Task: estimate the HSE06 on r2SCAN geometries result for an O atom (neighbours Ga at 1.82 Å (which has 3 O), Zn at 1.93 Å (5 O), Ga at 2.00 Å (5 O); 3.63 Å from the defect) at an O vacancy holding one H (charge 0; as H on metal; the missing O was bonded to 3 Ga; nearest metals Ga at 1.8 Å, Ga at 1.9 Å, Ga at 2.5 Å, Ga at 3.0 Å and Zn at 3.0 Å) in amorphous gallium zinc oxide with an atomic Ga:Zn ratio of 5:1 (remark: not checked against measurements; a learned potential made the glass; this form is never the stable one in HSE06).
Answer: isotropic ¹⁷O hyperfine coupling -30.5 MHz, principal ¹⁷O hyperfine value (smallest in size) -19.8 MHz, principal ¹⁷O hyperfine value (middle in size) -20.2 MHz and principal ¹⁷O hyperfine value (largest in size) -51.4 MHz

Task: estimate the HSE06 on r2SCAN geometries result for an O atom (neighbours Zn at 1.94 Å (which has 4 O), Zn at 1.97 Å (2 O), Ga at 1.97 Å (4 O), In at 2.15 Å (5 O); 3.28 Å from the defect) at an O vacancy holding one H (charge 0; as H on metal; the missing O was bonded to 1 In and 2 Zn; nearest metals Zn at 1.5 Å, Zn at 2.2 Å, In at 2.3 Å, Ga at 3.0 Å and Zn at 3.4 Å) in low-density a-InGaZnO4 (ρ = 5.53 g/cm³) (remark: not checked against measurements; a learned potential made the glass; it may ionize in a larger cell; this form is never the stable one in HSE06).
Answer: isotropic ¹⁷O hyperfine coupling -31.5 MHz, principal ¹⁷O hyperfine value (smallest in size) -24.9 MHz, principal ¹⁷O hyperfine value (middle in size) -25.1 MHz and principal ¹⁷O hyperfine value (largest in size) -44.5 MHz

Task: estimate the HSE06 on r2SCAN geometries result for an O atom (neighbours Ga at 1.83 Å (which has 3 O), Zn at 1.99 Å (4 O), Zn at 2.20 Å (5 O), Zn at 2.21 Å (5 O); 2.95 Å from the defect) at an O vacancy with one H 3.4 Å away (charge 0; as H on metal; the missing O was bonded to 1 Ga and 3 Zn; the metals nearest to the vacant site are Ga at 1.6 Å, Zn at 1.9 Å, Zn at 2.4 Å, Zn at 2.5 Å and Zn at 3.3 Å) in amorphous gallium zinc oxide with an atomic Ga:Zn ratio of 1:5 (remark: not checked against measurements; a learned potential made the glass; the structure isn't a minimum in HSE06; this form is never the stable one in HSE06).
Answer: isotropic ¹⁷O hyperfine coupling -39.1 MHz, principal ¹⁷O hyperfine value (smallest in size) -25.5 MHz, principal ¹⁷O hyperfine value (middle in size) -26.0 MHz and principal ¹⁷O hyperfine value (largest in size) -65.7 MHz

Task: estimate the LAK on r2SCAN geometries result for an O atom (neighbours Ga at 1.85 Å (which has 4 O), Ga at 1.88 Å (4 O), Ga at 1.88 Å (2 O); 2.6 Å from the defect) at an O vacancy holding one H (charge 0; as H on metal; the missing O was bonded to 3 Ga; nearest metals Ga at 1.9 Å, Ga at 2.2 Å, Ga at 2.3 Å, Ga at 3.0 Å and Ga at 3.5 Å) in Ga2O3 with an amorphous structure (remark: not checked against measurements; a learned potential made the glass; this form is never the stable one in HSE06).
Answer: isotropic ¹⁷O hyperfine coupling -82.0 MHz, principal ¹⁷O hyperfine value (smallest in size) -72.0 MHz, principal ¹⁷O hyperfine value (middle in size) -73.0 MHz and principal ¹⁷O hyperfine value (largest in size) -102 MHz

Q: What does HSE06 on r2SCAN geometries give for an O atom (neighbours Ga at 1.87 Å (which has 3 O), Ga at 1.88 Å (4 O), In at 2.08 Å (4 O); 3.0 Å from the defect) at an O vacancy holding one H (charge 0; as H on metal; the missing O was bonded to 2 Ga and 1 Zn; nearest metals Ga at 1.5 Å, Zn at 2.0 Å, In at 3.0 Å, Zn at 3.2 Å and Zn at 3.3 Å) in amorphous oxide with a metal composition of In:Ga:Zn = 1:1:2 (remark: not checked against measurements; a learned potential made the glass; this form is never the stable one in HSE06)?
A: The isotropic ¹⁷O hyperfine coupling is -89.0 MHz, the principal ¹⁷O hyperfine value (smallest in size) is -79.0 MHz, the principal ¹⁷O hyperfine value (middle in size) is -80.0 MHz and the principal ¹⁷O hyperfine value (largest in size) is -107 MHz.

Q: What does LAK on r2SCAN geometries give for an O atom (neighbours Zn at 1.90 Å (which has 4 O), Zn at 1.95 Å (4 O), Zn at 1.95 Å (3 O), Zn at 2.11 Å (4 O); 3.54 Å from the defect) at an O vacancy (charge +1; the missing O was bonded to 4 Zn; nearest metals Zn at 1.8 Å, Zn at 2.1 Å, Zn at 3.1 Å, Zn at 3.2 Å and In at 3.4 Å) in amorphous oxide with a metal composition of In:Ga:Zn = 1:1:4 (remark: not checked against measurements; a learned potential made the glass; it may ionize in a larger cell; this form is never the stable one in HSE06)?
A: The isotropic ¹⁷O hyperfine coupling is -43.8 MHz, the principal ¹⁷O hyperfine value (smallest in size) is -35.3 MHz, the principal ¹⁷O hyperfine value (middle in size) is -35.5 MHz and the principal ¹⁷O hyperfine value (largest in size) is -60.6 MHz.

Q: What does HSE06 on r2SCAN geometries give for an O atom (neighbours In at 2.10 Å (which has 5 O), In at 2.10 Å (4 O), In at 2.26 Å (5 O), In at 2.34 Å (5 O); 2.89 Å from the defect) at an O vacancy holding one H (charge 0; as H on metal; the missing O was bonded to 4 In; nearest metals In at 2.4 Å, In at 2.5 Å, In at 2.5 Å, In at 2.5 Å and In at 2.6 Å) in In2O3 with an amorphous structure (remark: not checked against measurements; a learned potential made the glass; it may ionize in a larger cell; this form is never the stable one in HSE06)?
A: The isotropic ¹⁷O hyperfine coupling is -54.3 MHz, the principal ¹⁷O hyperfine value (smallest in size) is -44.7 MHz, the principal ¹⁷O hyperfine value (middle in size) is -44.8 MHz and the principal ¹⁷O hyperfine value (largest in size) is -73.4 MHz.